{"compound": "alpha-Si3N4", "system": "silicon-site gallium (site 2 of 2), substitution level 1/12", "method": "DFT-PBE", "substitution energy E_sub [eV]": 3.58}
{"compound": "BaSeO3", "space_group": "P2_1/m", "system": "(010) surface plane, 5.6 Å thick", "method": "HSE06@PBE", "EA [eV]": 1.45}